| Compound | Symmetry | Theory | Result |
|---|---|---|---|
| BaHfSeS₂ | #123 | r2SCAN+rVV10 | energy above hull 58 meV/atom; cohesive energy 5.59 eV/atom; density 5.91 g/cm³; formation energy with spin-orbit coupling -2.036 eV/atom |
| BaCmF₅ | #15 | r²SCAN | energy above hull 20 meV/atom; cohesive energy 5.70 eV/atom; density 7.16 g/cm³; net moment 0.00 μB per formula unit; formation energy with spin-orbit coupling -4.225 eV/atom |
| Y4Cu6MnS10 | P-1 | r²SCAN | energy above hull 24 meV/atom; cohesive energy 4.80 eV/atom; density 4.93 g/cm³ |
| KLuGe₂O₆ | #15 | r²SCAN | energy above hull 0.0 meV/atom; cohesive energy 5.44 eV/atom; density 5.41 g/cm³ |